compound	system	theory	remark	net unpaired spin inside the atomic Voronoi polyhedron [electrons]	s-projected spin magnetization within the atom's PAW sphere [electrons]	p contribution to the site's PAW-sphere spin magnetisation [electrons]	d-orbital spin population in the atom's PAW sphere [electrons]
c-silicon	Nb_i center, charge +1, spin 1, about C3v symmetry, nucleus: Si with 4 Si at 2.33 to 2.46 Å and 1 Nb at 2.44 Å, 2.44 Å from the atom with the most spin	HSE06 hybrid DFT	sensitive to the k-mesh	0.036	-0.003	-0.002	0.006